Computed values

Co3PdB2 (space group Fmm2), spins ferromagnetic by PBE -> density of states within about 0.4 eV of the Fermi level 1.038 states/eV per atom, spin polarisation near the Fermi level -52.03 %, largest spin moment on one atom 1.011 μB
ZrSnS4, isolated sheet, -0.5% biaxial strain in its plane by PBEsol -> electron affinity 6.29 eV
Ga6Te3SeS2, isolated sheet by PBE (remark: doubtful) -> ionization potential 5.34 eV
Al8P3As5 (space group R3m) by PET-OMAD-S (machine-learned potential) -> volume 21.9 Å³/atom